Computed values

With r²SCAN, we obtain for a Ga atom (bonded to 4 O at 1.82 to 1.88 Å) (the 3rd highest in coupling of 3 such) in amorphous Ga-Zn oxide (Ga:Zn = 1:1) (defect-free, quenched sample 4) (remark: such values missed their lab check; a learned potential made the glass; the sign means little, as η is near 1) a quadrupole coupling C_Q of ⁷¹Ga of 9.5 MHz and a field-gradient asymmetry η of 0.95.
Calculations on an ordered monolayer of the alkyne C8H6 (R-C≡CH → RCC* + ½ H2, R = phenyl) on bare Cu(100) with rev-vdW-DF2 (remark: not checked against measurements; a small difference, which magnifies errors) yield a reaction energy per added molecule (on going from 3.94 to 4.51 per nm², negative if favourable) of -1.3 eV and a reaction energy per added molecule (on going from 4.51 to 5.26 per nm², negative if favourable) of -0.2 eV.
Calculations on Ru_2 on the α-cristobalite SiO₂(101) surface, surface Cl concentration 4.9 nm⁻² (most stable isomer lying flat on the surface) with r2SCAN+rVV10 (remark: the flat form may be barely stable, or a saddle; its magnetic state differs between methods) yield a shortest Ru-Ru distance within the cluster of 2.15 Å, a shortest distance to a surface Cl atom of 2.39 Å, a net Bader charge on the cluster of 0.07 e, a net Hirshfeld spin moment on the cluster of 3.9 μB and an adhesion energy against the free cluster frozen in this shape (positive if bound) of 0.79 eV.
With G0W0@ωB97X-D3(BJ)//ωB97X-D3(BJ), we obtain for gaseous BH3(PMe3) (name: trihydrido(trimethylphosphine)boron) a binding energy of occupied level 1 (counted from the highest, with levels of like energy grouped) of 10.2 eV, a binding energy of occupied level 2 (counted from the highest, with levels of like energy grouped) of 10.6 eV, a binding energy of occupied level 3 (counted from the highest, with levels of like energy grouped) of 12.8 eV, a binding energy of occupied level 4 (counted from the highest, with levels of like energy grouped) of 14.4 eV, a binding energy of occupied level 5 (counted from the highest, with levels of like energy grouped) of 14.9 eV and a binding energy of occupied level 6 (counted from the highest, with levels of like energy grouped) of 15.2 eV.
Calculations on Zn on Al's site next to Zr on Al's site in α-Al2O3 (R-3c) (charge +1, spin 1/2, about C1 symmetry, nucleus: Al with 6 O at 1.82 to 2.00 Å, 1.86 Å from the atom with the most spin) with DD-PBE0 on HSE06 geometries yield a quadrupole coupling eQVzz/h of ²⁷Al of -2.85 MHz and a net spin on the atom (in its Voronoi cell) of -0.009 electrons.
With ωB97X-D3(BJ), we obtain for the transition state for the gas-phase ligand-exchange reaction NbBr₅ + SiH₂I₂ → NbBr₄I + SiH₂BrI (on the singlet surface) a magnitude of the imaginary frequency of 97 cm-1 and a total Hirshfeld charge on the first reactant's atoms of 0.03 e.
Calculations on a free-standing (01-12) film of 8 cation layers cut from α (corundum, R-3c) Al2O3 (indexed on a 4.8 × 4.8 × 13.0 Å cell, 2×2 cell, bare, doped with 1 La for Al per 97 Å² cell, dopants in the second cation layer) with r2SCAN+rVV10 (remark: not checked against measurements) yield a mean change on doping in the bond vectors of cation layer 7 (counted from the face near the dopants) of 0.00 Å and a mean change on doping in the bond vectors of cation layer 8 (counted from the face near the dopants) of 0.00 Å.
With r2SCAN+rVV10 on rescaled rev-vdW-DF2 geometries, we obtain for inward diffusion of N at the Ni/Si-terminated NiSi(010) surface (axes b < a < c, 1.7 N atoms/nm², from its most stable site up to 2.15 Å deep to that 2.15 to 4.3 Å deep) (remark: not checked against measurements; a host atom moved far off its site; metastable, as a structure with a displaced host atom lies lower; the saddle leads to a state with a displaced host atom; not the effective barrier, as the route passes a lower minimum that would trap the atom) an energy of the saddle point relative to the starting site (without zero-point energy) of 1.01 eV.
With PBEsol on HSE06 geometries, we obtain for germanium-site nickel (Ni_{Ge}) in rutile germanium dioxide (P4₂/mnm, No. 136) (charge -2, spin 1, about D2h symmetry, nucleus: O with 3 Ge at 1.86 to 1.90 Å, 4.38 Å from the atom with the most spin, mean of 2 alike) an isotropic ¹⁷O hyperfine coupling a of -10.3 MHz, an axial ¹⁷O hyperfine coupling b (A∥ = a + 2b) of -0.50 MHz, a quadrupole coupling eQVzz/h of ¹⁷O of 7.53 MHz and a net spin on the atom (in its Voronoi cell) of 0.007 electrons.
With r2SCAN+rVV10, we obtain for the reaction Si-Si + H2 → Si-H + H-Si of one molecule with one Si-Si bond in silicon-rich a-SiN:H ([H] = 13 at.%, cell composition Si₅₂N₅₆H₁₆) (at one 2.37 Å bond picked as typical, with the attacked Si bonded to 2 N and 2 Si, and the leaving Si to 1 H, 2 N and 1 Si at angles of 100°, 114° and 119° to the bond) (remark: not checked against measurements; the glass is a bond-switching model) an energy of the molecule beside the bond before it reacts (relative to the free gas and the empty glass) of -0.11 eV.
With DD-PBE0, we obtain for an O vacancy holding one H in amorphous Ga-Zn oxide (Ga:Zn = 5:1) (Fermi level at the conduction band minimum, against ½O2 and ½H2) (remark: a learned potential made the glass; not checked against measurements; at some sites another trap is over 1 eV lower) a standard deviation over sites of the formation energy (charge -1) of 0.43 eV.
With HSE06 + one-dimensional multiphonon theory, we obtain for gallium-site titanium (Ti_{Ga}) in gallium antimonide (net magnetization 1 μB (q = 0), 2 μB (q = -1)) (remark: other routes probably dominate; such values missed their lab check badly, and real capture can be far faster) a direct multiphonon capture cross-section at 300 K (electron capture at charge 0) of 2.1e-19 cm², a direct multiphonon capture cross-section at 150 K (electron capture at charge 0) of 9.4e-21 cm², a direct multiphonon capture cross-section at 450 K (electron capture at charge 0) of 1.1e-18 cm², a direct multiphonon capture coefficient at 300 K (electron capture at charge 0) of 1.3e-11 cm³/s and an activation energy of the capture cross-section near 300 K (electron capture at charge 0) of 0.11 eV.
With r2SCAN+rVV10, we obtain for the band of the antisymmetric deformation of CH3 bonded to three Rh (2 modes per cell) at the reacting site after the step InMe3 → InMe2* + Me* on Rh(111) with no preadsorbed species (1.0 nm² supercell) (remark: such values missed their lab check in r2SCAN+rVV10; the product may have lower forms) a harmonic wavenumber (intensity-weighted mean) of 1302 cm-1 and a harmonic wavenumber with D in place of H of 947 cm-1.
With PBEsol on r2SCAN geometries, we obtain for Be substituting for Pd in amorphous Pd₈₀Si₂₀ (averaged over the different sites) (remark: the same calculation in r2SCAN missed its lab check; a learned potential made the glass; some hops differ from the host atom's; only 2 sites gave a value; sites were chosen for an easy hop of the host's atom) an activation energy of the vacancy hop relative to Pd's own (barrier difference less binding) of -0.03 eV.
With r2SCAN+rVV10, we obtain for a free-standing Hf₀.₅Zr₀.₅O₂ slab (parent phase: monoclinic P21/c, orientation: (001), cation layers: 6) (Hf and Zr planes in alternation, 2×1 cell, bare slab, 2 Sc substituted for Hf and 1 O vacancy per 53 Å² cell, dopants in the surface cation layer of the pre-doping lower-vacuum-level face) (remark: not checked against measurements) a solution energy (taking up bixbyite Sc2O3 and giving off monoclinic HfO2) of -0.174 eV per Sc and a change on doping in the vacuum-level step (face with the higher vacuum level before doping minus face with the lower vacuum level before doping) of 0.23 eV.
With r2SCAN+rVV10, we obtain for the ligand transfer F* + Ga(CH3)3 → CH3* + GaF(CH3)2, which hands CH3 to a top Zr atom (originally bonded to 5 F and 3 O) on fluorinated monoclinic ZrO2(-111), with 18.0 F per nm² (1.33 nm² cell) (remark: not checked against measurements; the starting site has a lower form; the surface is metastable, as it has a lower form) an adsorption energy before reaction (negative if bound) of -0.57 eV, a reaction energy (from the separated reactants to the separated products) of 0.96 eV, a reaction energy (from the separated reactants to the adsorbed products, before desorption) of -0.47 eV and a desorption energy of the gaseous product of 1.43 eV.
With HSE, we obtain for a near-interface V_C at SiO₂/4H-SiC(11̄00) (1.2 Å inside the 4H-SiC as measured from interface 2, site with 4 bonds to Si) (remark: one site in one model) a net spin moment (charge state 0) of 0.00 μB and a shortest distance across the vacancy, Si-Si (charge state 0) of 2.53 Å.
Calculations on an O atom (bonded to 1 In and 3 Ga; to 3 Ga without the defect; 3.41 Å from the defect) at an O vacancy (charge +2; the missing O was bonded to 2 In and 2 Ga; nearest metals Ga at 1.7 Å, Ga at 2.2 Å, In at 2.5 Å, In at 2.9 Å and Ga at 3.1 Å) in amorphous In-Ga oxide (In:Ga = 1:5) with r²SCAN (remark: such values missed their lab check; a learned potential made the glass; includes a lasting rearrangement of the glass) yield a quadrupole coupling C_Q of ¹⁷O of 3.00 MHz and a field-gradient asymmetry η of 0.53.
With HSE, we obtain for interstitial H near the Si(001)/HfO₂ interface (0.1 Å into the amorphous HfO2 from interface 2, the lower (001) face of Si against HfO2, bonded to 1 O at charge +1, bonded to 1 H at charge -1) (remark: one site in one model; the defect moves or rebonds away from this site; its depth differs with its charge) a net spin moment (charge state -1) of 0.00 μB, a length of the H atom's shortest bond, to H (charge state -1) of 0.751 Å and an intrinsic atomic orbital (IAO) charge of the H atom (charge state -1) of 0.02 e.
With PBEsol on HSE06 geometries, we obtain for Fe on Al's site in wurtzite AlN (P63mc) (charge -1, spin 2, about Cs symmetry, nucleus: N with 3 Al at 1.84 to 1.85 Å and 1 Fe at 2.04 Å, 2.04 Å from the atom with the most spin, mean of 2 alike) (remark: not a gapped ground state in this method) an isotropic ¹⁴N hyperfine coupling a of 1.76 MHz, an axial ¹⁴N hyperfine coupling b (A∥ = a + 2b) of 0.59 MHz, a quadrupole coupling eQVzz/h of ¹⁴N of -0.21 MHz and a net spin on the atom (in its Voronoi cell) of 0.101 electrons.
With HSE, we obtain for the complex formed by indium-site titanium and indium-site zinc (Ti_{In}–Zn_{In}) in bixbyite indium oxide (Ia3̄, No. 206) (q = +1, S = 1/2, 6-fold and 6-fold coordinated In sites with mean O–In distances of 2.19 and 2.19 Å, approximate C1 symmetry) (remark: a lower, rearranged state exists) a net spin on all the In atoms of -0.03 electrons, a net spin on all the O atoms of 1.02 electrons, a net spin on all the Ti atoms of 0.00 electrons and a net spin on all the Zn atoms of 0.00 electrons.
Calculations on polar orthorhombic (Pca21) ZrO2 with Ce on 12.5% of the cation sites (clamped to the polar phase's (111) plane at -2% biaxial strain, in its own lowest orientation, one quasi-random Zr28Ce4O64 cell) with r2SCAN+rVV10 (remark: not checked against measurements) yield an energy relative to the polar Pca21 film of -0.4 meV per formula unit.
With RPBE at r2SCAN's lattice, we obtain for tellurium-site fluorine (F_{Te}) in cadmium telluride (charge -1, C2v symmetry, local vibrational mode: the highest of 2, an asymmetric Cd-F-Cd stretch) a harmonic wavenumber (64-site cell, one k-point) of 305 cm-1.
Calculations on nickel replacing one silicon atom in the outermost layer of the (0001) surface of Ti₅Si₃ terminated by silicon and titanium with RPBE on rescaled rev-vdW-DF2 geometries (remark: the same calculation in rev-vdW-DF2 missed its lab check on pure metals) yield a substitution energy (Ni taken from ferromagnetic solid Ni, Si returned to solid Si) of 1.42 eV and a segregation energy (from the like site 5.1 Å deep, negative if this site is favored) of -0.13 eV.
Calculations on Ta(CH₃O)₄* dissociation to Ta(CH₃O)₃* and CH₃O* on the Al-terminated Al₃Ta(110) surface at a precoverage of 10.8 O nm⁻² (1.4 nm² surface supercell) with optB88-vdW//rev-vdW-DF2 (remark: the same calculation in rev-vdW-DF2 missed its lab check on clean surfaces' barriers; the layer has a lower arrangement that the search missed; the barrier may be too high, as the path starts above the reactants' lowest state; the saddle has no imaginary mode on a rigid slab; the surface itself rearranges; counts from the reactant's rearranged layer; the barrier may be too low, as DFT didn't follow the whole path) yield an energy of the transition state less that on the clean surface, both relative to the gas of -0.42 eV.
With ωB97X-D3(BJ), we obtain for gaseous BCl2N(C(CH3)(NCH(CH3)2))(CH(CH3)2) a dipole moment of 6.17 D.
Calculations on an added argon atom in amorphous TiN (mean over cells, most stable site half filled in equilibrium with ideal Ar gas) with PBEsol on rescaled r2SCAN geometries (remark: not checked against measurements; the glass itself settled at a site, which makes this unsure; a most stable site has a host atom moved to another place, and a lower one may have been missed; a site's energy may be too low, if the glass itself settled; a learned potential made the glass) yield a log10 of the gas pressure in bar (25 °C) of 44.9, a log10 of the gas pressure in bar (100 °C) of 37.2 and a log10 of the gas pressure in bar (400 °C) of 23.6.
Calculations on silicon-site phosphorus (P_{Si}) in zircon (ZrSiO₄) (net magnetization 1 μB (q = -2), 0 μB (q = -3), metastable geometry for q = -2) with HSE (remark: it has rearranged away from the named sites; one charge is never the lowest (negative U); such values missed their lab check) yield an emission width at 0 K (hole capture at charge -3) of 0.56 eV.
With r²SCAN, we obtain for an In atom (bonded to 5 O at 2.06 to 2.21 Å) (the higher in coupling of 2 such) in amorphous indium zinc oxide with an atomic In:Zn ratio of 5:1 (defect-free, melt-quenched sample 6) (remark: such values missed their lab check, which had only other elements; a learned potential made the glass) a quadrupole coupling C_Q of ¹¹⁵In of 333 MHz and a field-gradient asymmetry η of 0.77.
Calculations on an O vacancy near the interface of Hf₀.₅Zr₀.₅O₂/SiO₂ on Si(001) (interface 2 (first one between SiO₂ and Hf₀.₅Zr₀.₅O₂), 0.9 Å into a-SiO₂, site with bonds to 1 Si and 1 Zr) with r²SCAN (remark: one site in one model; shallow levels aren't counted; includes a wider rearrangement of the stack) yield a stable charge across the gap of Si of 2 e.
With LAK on r2SCAN geometries, we obtain for an O atom (bonded to 1 Ga and 2 Zn; 3.07 Å from the defect) at an O vacancy with one H 2.2 Å away (charge -1; as H on metal; the missing O was bonded to 3 Ga; the metals nearest to the vacant site are Ga at 1.6 Å, Ga at 1.6 Å, Ga at 2.5 Å, Ga at 3.2 Å and Ga at 3.3 Å) in a-InGaZnO (In:Ga:Zn = 1:3:2) (remark: such values missed their lab check; a learned potential made the glass; metals trap two of the electrons, and in HSE06 such forms are almost never as stable as charge +1) a quadrupole coupling C_Q of ¹⁷O of 4.06 MHz.
With LC-ωPBE-D3(BJ)/SMD//B3LYP-D4, we obtain for WO₂(OH)–OWO₂OH + H2O (aqueous W–O cleavage, WO₃ cluster model) (pure-water hydrolysis, 6 explicit water molecules added) (remark: this method missed its lab check; the metal has fewer neighbors than in many solids, so may react far more easily than its film; the metal may hold too few waters; ωB97M-V's barriers on metals are below measured ones; forms with a further bridge, which can be much lower, were left out) a Gibbs energy barrier at 25 °C (largest rise from the reactants or any minimum reached first) of 51.1 kJ/mol and a log10 of the Eyring rate per bond in s⁻¹ (25 °C, in pure water) of 3.8.